Computed values

Crystal & Case & Method & Remark & Energy relative to AbA Ba stacking [meV per unit cell] & Interlayer spacing between the facing atomic planes [Å] & Electrostatic potential step (vacuum above minus below) [mV] \\
\hline
bilayer of boron phosphide on MoSSe (Se-Mo-S from the bottom) midway between AbA Ba and AbA Cb stacking & sites labeled bottom to top, uppercase for anions and lowercase for cations, strained to the same lattice parameter & r2SCAN+rVV10 & not checked against measurements & -4.82 & 3.487 & -573.8 \\